{"compound": "Fe at the Σ5 (310)[001] symmetric tilt grain boundary in bcc Mo", "system": "substituting for Mo 2.1 Å from the boundary plane, one solute atom per 0.78 nm²", "method": "DFT-r2SCAN", "remark": "this method missed its lab check", "energy of the segregated solute minus that of the solute on a substitutional site in bulk Mo [eV]": -0.15}